Calculated properties

Crystal & Case & Functional & Remark & Result \\
\hline
α-cristobalite SiO2(101) with 4.9 Q³ silanols/nm² & surface O atom (bonded to H and Si, and to Hf of the adsorbate; donating an H bond to O; 0.1 Å below the adsorbate-free surface's top heavy atom) beside the adsorbed product of the step O-H* + HfI4 → O-HfI3* + HI, θ = 0.61 nm⁻² & r2SCAN ΔSCF on r2SCAN+rVV10 geometries & its lab check passed, but had no case like this; the product may have lower forms & O 1s core-level binding energy (CLBE, from the surface's pre-adsorption vacuum level, aligned to one measured peak) 539.15 eV; O 1s core-level shift with respect to the substrate line 1.18 eV; O 1s initial-state shift vs. the substrate line 1.28 eV; screening component of the substrate-referenced oxygen 1s binding-energy shift -0.10 eV \\
amorphous HfO2 surface with OH at an areal density of 6.7 nm⁻² & O atom (bonded to H and C, and to Hf of the surface; donating an H bond to O) of intact adsorbed BuOH, θ = 0.84 nm⁻² & PBEsol ΔSCF on r2SCAN+rVV10 geometries & its lab check passed, but had no case like this; one small patch, and a learned potential made the glass & O 1s core-level binding energy (CLBE, from the surface's pre-adsorption vacuum level, aligned to one measured peak) 537.48 eV; O 1s core-level shift with respect to the substrate line 2.97 eV \\